Simulation summary

| formula | symmetry | theory | formation energy from the elements [eV/atom] |
|---|---|---|---|
| CsMnHfF7 | No. 38 | r²SCAN+U | -3.6 |
| Li5NiSb2 | No. 115 | r2SCAN | -0.6 |
| Ba2NdRuO6 | No. 12 | r2SCAN | -2.6 |
| C5H10PN | No. 1 | r²SCAN+D4 | -0.1 |